* beta-Si₃N₄, N vacancy, charge +2, spin 1/2, on the N site with 3 Si at a mean 1.73 Å, about Cs symmetry, nucleus: Si with 3 N at 1.68 Å, 3.5 Å from the atom with the most spin: HSE06 (remark: this charge is never the stable one; the isotropic part lacks core polarization) ²⁹Si a_iso -76.8 MHz, silicon-29 dipolar hyperfine coupling constant (A∥ − A_iso)/2 -12.4 MHz
* 3C-SiC (F4̄3m), defect pair of a Si vacancy and a C vacancy, 3C polytype, charge +1, spin 3/2, about C3v symmetry, nucleus: Si with 4 C at 1.85 to 1.89 Å, 1.85 Å from the atom with the most spin, mean of 3 alike: PBEsol on HSE06 geometries (remark: a state with opposed spins is lower; not HSE06's ground state; the isotropic part lacks core polarization) ²⁹Si a_iso 8.57 MHz, silicon-29 dipolar hyperfine coupling constant (A∥ − A_iso)/2 -0.09 MHz
* c-Si, interstitial Re, charge 0, spin 1/2, about D2 symmetry, nucleus: Si with 4 Si at 2.35 to 2.36 Å, 4.5 Å from the atom with the most spin, mean of 4 alike, the lower in isotropic coupling's size of 2 such: DD-PBE0 on HSE06 geometries (remark: sensitive to the k-mesh; the isotropic part lacks core polarization) ²⁹Si a_iso -11.2 MHz, silicon-29 dipolar hyperfine coupling constant (A∥ − A_iso)/2 -0.46 MHz
* zinc-blende Si₀.₅Ge₀.₅ (F4̄3m), defect pair of interstitial F and a Ge vacancy, an ordered alloy, charge -2, spin 1/2, about Cs symmetry, nucleus: Si with 4 Ge at 2.39 to 2.41 Å, 2.39 Å from the atom with the most spin, mean of 2 alike: HSE06 (remark: the isotropic part lacks core polarization) ²⁹Si a_iso -9.24 MHz, silicon-29 dipolar hyperfine coupling constant (A∥ − A_iso)/2 -2.43 MHz
* α-quartz SiO2 (P3221), Nb on Si's site, charge 0, spin 1/2, about C2 symmetry, nucleus: Si with 4 O at 1.61 Å, 3.22 Å from the atom with the most spin, mean of 2 alike: HSE06 (remark: the isotropic part lacks core polarization) ²⁹Si a_iso -4.44 MHz, silicon-29 dipolar hyperfine coupling constant (A∥ − A_iso)/2 -0.81 MHz
* sinoite (Si₂N₂O), B-for-Si substitution, charge +1, spin 1, about C1 symmetry, nucleus: Si with 1 O at 1.60 Å and 3 N at 1.70 to 1.82 Å, 1.82 Å from the atom with the most spin: DD-PBE0 on HSE06 geometries (remark: the isotropic part lacks core polarization) ²⁹Si a_iso 14.0 MHz, silicon-29 dipolar hyperfine coupling constant (A∥ − A_iso)/2 0.21 MHz